Simulation summary

Task: estimate the RPBE result for the Nb3 S4 Se1(0001) surface (space group R3m) (slab: large).
Answer: E_ads of OOH (RPBE) 4.82 eV

Q: What does RPBE give for the Ag2 Pt1(0 3 1) surface (space group Immm) (slab: large)?
A: The E_ads of OOH (RPBE) is 4.07 eV.